DFT results

crystal & space group & system & theory & remark & result & experimental value \\
\hline
tetragonal double perovskite WCdSr$_{2}$O$_{6}$ & - & at 6 gigapascals & DFT (r2SCAN) & - & mean atomic volume 13.1 Å³/atom & - \\
2H-CuYO$_{2}$ & No. 194 & -0.8% axial strain in the [0001] direction & DFT (r2SCAN) & - & mean atomic volume 15.3 Å³/atom & - \\
ordered Zr$_{0.5}$Ti$_{0.5}$CoCuIn & No. 115 & +1.6% (110) biaxial strain, out-of-plane dimension fixed & DFT-PBEsol & - & lowest zone-center optical phonon frequency (negative if imaginary) 56.42 cm^-1 & - \\
CdSnPAs & I212121 & - & PET-MAD-S 1.6 (machine-learned potential) & - & E$_{f}$ -0.19 eV/atom & - \\
Ga$_{2}$Fe$_{4}$VTa & No. 139 & - & DFT-PBEsol & without LO-TO splitting & highest-frequency Γ mode without LO–TO splitting 313 cm^-1 & - \\
Ca4H6BrCl & C2/m & +0.75% biaxial strain in the (010) plane & DFT (r2SCAN) & - & unit-cell parameter a 15.12 Å; b-axis lattice constant 3.847 Å; c 6.758 Å; mass density 2.660 g cm⁻³; mean distance to the closest neighbouring atom 2.409 Å; shortest Ca nearest-neighbour distance 2.231 Å & - \\
SrSe & No. 194 & - & RS-DDH & - & calculated band-gap energy 3.64 eV & SrSe (NaCl structure, Fm-3m): band gap = 3.81 eV (2 K, indirect, X-Gamma) \\
ZnNiCu & Imma & - & DFT-PBEsol & - & mean atomic volume 12.2 Å³/atom & - \\